Simulation summary

[r²SCAN] Zr4Ru (space group I4/m), (130) surface: work function = 3.6 eV
[r2SCAN+rVV10] Ca3NiSn3(20-1) (space group C2/m, No. 12), spin polarisation off: work function = 2.8 eV
[r²SCAN] Ti3Al2O (space group P4132), (310) surface: work function = 4.0 eV
[r2SCAN+rVV10] Nb8Fe (space group Fmmm), (010) surface: work function = 4.1 eV
[r2SCAN+rVV10] Cs3In2Sb2(017) (space group Immm, No. 71): work function = 2.5 eV
[r²SCAN] ScRu2Al(210) (space group Fm-3m, No. 225): work function = 4.1 eV
[r²SCAN] Ta4NiAl(310) (space group P4/mcc, No. 124), spin polarisation off: work function = 4.2 eV
[r²SCAN] Zr3Si(201) (space group P42/n, No. 86): work function = 3.5 eV
[r²SCAN] Y5Si3H(10-12) (space group P63/mcm, No. 193): work function = 3.4 eV
[r2SCAN+rVV10] Cs2In7Sb (space group P-4m2), (112) surface: work function = 3.2 eV
[r²SCAN] YMg2In3 (space group Cmmm), (151) surface: work function = 3.7 eV
[r2SCAN+rVV10] InAsTe3 (space group P21/m), (001) surface: work function = 5.3 eV
[r²SCAN] Fe5Al4(411) (space group I4/mmm, No. 139): work function = 4.5 eV
[r²SCAN] CsCl-type CaPd(111): work function = 3.1 eV
[r²SCAN] Mn3Co4Al(100) (space group I4/mmm, No. 139): work function = 4.5 eV
[r²SCAN] Y3Au4Ga7 (space group Immm), (100) surface: work function = 4.2 eV
[r²SCAN] Nb5Ir (space group Cmmm), (011) surface: work function = 3.7 eV
[r²SCAN] Sc2RuZn3(11-23) (space group R-3m, No. 166): work function = 3.8 eV
[r²SCAN] Ni7PdGe8(11-2) (space group P-1, No. 2), spin polarisation off: work function = 4.9 eV
[r²SCAN] SrRh2P2(103) (space group I4/mmm, No. 139): work function = 3.9 eV
[r²SCAN] ScPtAl(001) (space group Pnma, No. 62): work function = 3.6 eV
[r²SCAN] KAu3Cd2 (space group Cmcm), (201) surface: work function = 3.8 eV
[r²SCAN] Sc3AuO (space group Imma), (130) surface: work function = 3.1 eV
[r²SCAN] CrTiTe4(100) (space group C2/m, No. 12): work function = 5.4 eV